Computed values

Within PET-OMat-S (machine-learned potential), Ca2RhIn3 (P6_3/mmc, #194) is found to have a min. optical phonon freq. at Γ (imag. as negative) of 53.40 1/cm.